First-principles data

According to r2SCAN meta-GGA, Rb3Cd2Cl2F5 (space group No. 139) has a volume of 21 Å^3/atom.

According to DFT (PBE), KHg2-type SrAl2 has a volume of 25 Å^3/atom.

According to r2SCAN+U, BiCoO3 (space group Pnma) has a D_calc of 8.90 g/cm3 and an energy above the convex hull of competing phases of 101 meV atom⁻¹.

According to r2SCAN meta-GGA, TiPtAl (space group P63/mmc) has a volume of 15 Å^3/atom.

At the r2SCAN+rVV10 level, AuBi (space group R-3m) shows a volume of 26 Å^3/atom.

At the HSE06 hybrid DFT level, Rb3GaAs2 (space group Ibam) shows a calculated min. direct gap of 0.90 eV.

According to DFT (PBE), the (10-10) surface of IrSi (space group P63/mmc) has a surface formation energy of 1.4 J m-2.

At the VASP (PBEsol, Makov-Payne) level, vacant triply coordinated oxygen site next to a single Y atom in HfO2 with Δμ(O) set to −2 eV (remark: Fermi level 2 eV below the conduction edge) shows a defect formation energy (DFE) of 2.33 eV.